Within DFT (PBEsol), Ta2MnRu [P4/mmm] is found to have a lattice parameter a of 3.061 Å, a lattice constant c of 6.257 Å, a density ρ of 14.67 g/cm^3 and a nearest-neighbor distance averaged over all atoms of 2.647 Å.